Calculated properties

## monoclinic zirconium(IV) oxide, carbon–magnesium defect pair (CO–MgZr), charge -1, spin 1/2, on the O site with 3 Zr at a mean 2.09 Å, about C1 symmetry, nucleus: Mg with 6 O at 2.03 to 2.43 Å and 1 C at 2.50 Å, part of the defect, 2.5 Å from the atom with the most spin
DD-PBE0 on HSE06 geometries results
remark: this charge is never the stable one; the isotropic part lacks core polarization
isotropic HFCC of magnesium-25: 0.60 MHz
b(²⁵Mg) = (A∥ − a)/2: -0.13 MHz

## amorphous ternary oxide containing indium and zinc in a mole ratio of 2 to 1, O atom (bonded to 2 In and 2 Zn; 2.52 Å from the defect) at an O vacancy holding one H (charge -1; as H on metal; the missing O was bonded to 3 In and 1 Zn; nearest metals In at 1.9 Å, In at 2.1 Å, In at 2.6 Å, Zn at 2.7 Å and In at 2.9 Å)
r2SCAN results
remark: such values missed their lab check; a learned potential made the glass; it may ionize in a larger cell; metals trap two of the electrons, and in HSE06 such forms are almost never as stable as charge +1
C_Q (e²qQ/h) of ¹⁷O: 3.02 MHz
electric field gradient asymmetry parameter: 0.36

## CH2OH adsorbed on Ir(111) precovered with 1.9 (EtCp) per nm², 1.61 nm² cell
optB88-vdW//rev-vdW-DF2 results
remark: the same calculation in rev-vdW-DF2 missed its lab check on clean surfaces
formation energy (gas-phase references: CH4, H2O, H2): 0.89 eV

## W (wolfram) [Im-3m, #229], ordered alloy formed by replacing 1 out of every 16 W atoms with Hf, W15Hf (Pm-3m), neutral cell, [100] uniaxial tension with lateral and shear stresses relaxed
r2SCAN results
interatomic distance for the most elongated W–W neighbor pair under 12.5% tensile strain: 3.669 Å
interatomic distance for the most elongated W–W neighbor pair under 15% tensile strain: 3.783 Å
interatomic distance for the most elongated W–W neighbor pair under 17.5% tensile strain: 3.899 Å
interatomic distance for the most elongated W–W neighbor pair under 20% tensile strain: 4.030 Å

## Cu substituting for Si at the (211) twin boundary in C11b MoSi2, one solute atom per 0.85 nm²
RPBE results
remark: not checked against measurements
ΔE_seg for the lowest-energy segregation site, bulk MoSi2 substitutional reference (negative = attractive): -0.63 eV

## nitrided SiO2 layer on the basal faces of 4H-SiC, Si atom (bonded to 2 O at 1.65 to 1.66 Å, 1 C at 2.07 Å and 1 Si at 2.46 Å; 1.4 Å from the defect's centre; 1.5 Å into the amorphous SiO2 from the interface at the C face (000-1) of 4H-SiC) at an O vacancy (charge 0; 2.3 Å into the amorphous SiO2 from the interface at the C face (000-1) of 4H-SiC) in a stack
HSE06 ΔSCF results
remark: atoms' shifts narrowly missed their lab check; one small model of the interface; the frozen core made Si's shifts 12% too large in test molecules
Si 2p core-level shift relative to the same atom in the defect-free structure: -0.48 eV

## polar orthorhombic (Pca21) ZrO2 with Mg on 3.12% of the cation sites and W on 3.12% of the cation sites, stress-free, one quasi-random Zr30MgWO64 cell, lowest unconstrained path found for polarization reversal in 32 formula units
HSE06 on r2SCAN+rVV10 geometries results
remark: not checked against measurements
barrier height for polarization switching: 17.8 meV per formula unit

## clean (111) surface of rhodium, surface Rh atom (bonded to 9 Rh, and to Cl and W of the adsorbate; 0.1 Å above the adsorbate-free surface's top heavy atom) beside reacted WOCl4 (split into Cl2OW (on Rh) and 2 × Cl (on Rh)), areal coverage of 1.01 per square nanometer
r2SCAN+rVV10 results
remark: other products may be lower
min. Rh-Rh bond distance: 2.62 Å
d_max(Rh–Rh): 2.79 Å
rhodium–chlorine bond distance to the adsorbate: 2.49 Å
rhodium–tungsten bond distance to the adsorbate: 2.59 Å